PBEsol on HSE06 geometries run on monoclinic zirconium oxide, Fe_Zr, charge 0, spin 2, about C1 symmetry, nucleus: Zr with 7 O at 2.04 to 2.27 Å, 3.15 Å from the atom with the most spin (remark: not checked against measurements; the ground state is unsure) finished: quadrupole coupling eQVzz/h of ⁹¹Zr = -21.4 MHz